{"formula": "orthorhombic vanadium pentoxide", "sg": "No. 59", "case": "O vacancy, 4e (0.25, 0.1, 0.49)", "xc": "HSE", "remark": "further charges may be stable", "ε(+2/+1) − E_v [eV]": 1.91, "E_c − ε(+2/+1) [eV]": 1.36}
{"formula": "orthorhombic calcium ferrite(101) surface", "sg": "No. 62", "case": "terminated by O (out of FeO), with O, Fe (out of FeO) and Ca beneath", "xc": "r2SCAN+U", "change in distance of the outermost O atoms from the slab midplane on relaxation [Å]": -0.23}
{"formula": "tetragonal Ca3SnTe4", "sg": "No. 123", "case": "Te vacancy, crystallographic site 1d, (x, y, z) = (0.5, 0.5, 0.5)", "xc": "r2SCAN+rVV10 with HSE06 band edges", "unpaired electron count at charge +2": 0.00, "unpaired electron count at charge +1": 1, "unpaired electron count at charge 0": 0.00, "unpaired electron count at charge -1": 1, "unpaired electron count at charge -2": 0.00}
{"formula": "cubic perovskite SRO(210) surface", "case": "terminated by half a layer of SrO, with RuO2 beneath", "xc": "r²SCAN", "surface formation energy [J/m^2]": 1.37}
{"formula": "orthorhombic BaLaAgTe2S(100) surface", "sg": "No. 63", "case": "BaLaAgTe2S-terminated, with BaLaAgTe2S beneath, from the bulk band edges", "xc": "HSE", "ionization potential (IP) [eV]": 4.82}
{"formula": "Ti3GeC", "sg": "Cmcm", "case": "(001) surface, ending in Ti over C and, on the other side, ending in TiGe over Ti", "xc": "r²SCAN", "mean E_surf [J/m^2]": 2.35, "average tensile surface stress (τ_11 + τ_22)/2 [N/m]": 2.7}
{"formula": "monoclinic Bi2MgO4", "sg": "No. 12", "case": "N on the O site, Wyckoff position 4i (0.17, 0, 0.81)", "xc": "r2SCAN with HSE06 band edges", "ε(+3/+2) − E_v [eV]": 0.99, "E_c − ε(+3/+2) [eV]": 2.24}
{"formula": "AgMo6S8", "sg": "R-3", "case": "Ag and Mo on each other's sites, charge: 0", "xc": "r²SCAN", "remark": "ends as another defect, in which an exchanged atom lies far from the site that it was given", "swap energy ΔE_swap for two nearby atoms [eV]": 3.02}
{"formula": "triclinic Re3Se4Cl", "sg": "No. 2", "xc": "HSE", "computed 1L band gap [eV]": 1.91}
{"formula": "tetragonal calcium carbide", "sg": "No. 139", "case": "C vacancy, optimal growth conditions for forming the defect", "xc": "r2SCAN with HSE06 band edges", "midgap formation energy [eV]": 2.55}
{"formula": "2H-molybdenum disulfide", "case": "complex of Cl on the S site and W on the Mo site", "xc": "r²SCAN", "ε(+1/0) − E_v [eV]": 0.71}
{"formula": "Cu2Hg0.75Mn0.25SiS4", "sg": "Pmn21", "case": "random alloy", "xc": "r²SCAN", "atomic volume [Å³/atom]": 19.0}
{"formula": "BaSb2B4O12", "sg": "C2/c", "case": "(001) surface, ending in half a plane of Sb over O, from the bulk band edges", "xc": "r²SCAN", "CBM depth below vacuum [eV]": 2.87}
{"formula": "zircon-type erbium orthovanadate(110) surface", "case": "terminated by 2 O, with ErV beneath", "xc": "r²SCAN", "remark": "4f levels left out", "position of filled surface states above the valence band edge [eV]": 0.35, "tensile surface stress τ averaged over in-plane directions [N/m]": 1.8}
{"formula": "inverse spinel copper(II) gallate(101) surface", "sg": "No. 74", "case": "terminated by half a layer of Cu, with Ga beneath", "xc": "r²SCAN", "change in distance of the outermost Cu atoms from the slab midplane on relaxation [Å]": -0.39}
{"formula": "hexagonal CaCuSb", "sg": "No. 194", "case": "Li on the Ca site, optimal growth conditions for forming the defect", "xc": "r2SCAN with HSE06 band edges", "defect formation energy ΔH_D,q (q = 0, E_F = E_V) [eV]": -0.08, "defect formation energy ΔH_D,q (q = -1, E_F = E_V) [eV]": -0.07}
{"formula": "trigonal BaTiV2O8(0001) surface", "sg": "No. 164", "case": "terminated by half a layer of Ba, with O beneath", "xc": "r²SCAN", "surface formation energy [J/m^2]": 0.56}
{"formula": "tetragonal AgHg2AlS4(101) surface", "sg": "No. 121", "case": "terminated by half a layer of Ag, with S beneath", "xc": "r²SCAN", "change in distance of the outermost Ag atoms from the slab midplane on relaxation [Å]": -1.00}
{"formula": "C16 copper dialuminide", "case": "dilute Co impurity", "xc": "r²SCAN", "remark": "it replaces Cu; with a chemical potential of -0.48 eV for the replaced atom", "solution energy relative to the elemental solute [eV]": -0.93}
{"formula": "monoclinic calcium pyrovanadate", "sg": "No. 12", "case": "Li on the Ca site", "xc": "DD-RSH-CAM", "ε(0/-1) − E_v [eV]": 2.20, "E_c − ε(0/-1) [eV]": 4.54}
{"formula": "triclinic KLi4NbO5", "sg": "No. 2", "case": "Li vacancy, Wyckoff position 2i (0.16, -0.0, 0.38)", "xc": "HSE", "remark": "further charges may be stable", "ε(+1/0) − E_v [eV]": 0.52, "E_c − ε(+1/0) [eV]": 5.07, "ε(0/-1) − E_v [eV]": 1.00, "E_c − ε(0/-1) [eV]": 4.60}
{"formula": "tetragonal AgCuAl2S4", "sg": "No. 121", "case": "N on the S site", "xc": "r2SCAN with HSE06 band edges", "remark": "further charges may be stable", "unpaired electron count at charge 0": 1, "unpaired electron count at charge -1": 0.00}
{"formula": "monoclinic zinc phosphorus trisulfide", "sg": "No. 12", "case": "N on the S site, 8j site at (0.25, 0.33, 0.25), most favorable growth conditions for the defect", "xc": "r2SCAN+rVV10 with HSE06 band edges", "remark": "further charges may be stable", "midgap formation energy [eV]": 1.74}
{"formula": "WMoS4", "sg": "Amm2", "xc": "r2SCAN+rVV10", "IE (monolayer) [eV]": 6.07, "electron affinity E_EA of the free-standing monolayer [eV]": 4.23, "geometric thickness of one layer (without vdW radii) [Å]": 3.12, "centre-to-centre layer separation in the crystal [Å]": 6.32, "closest atomic contact between neighboring layers [Å]": 3.58}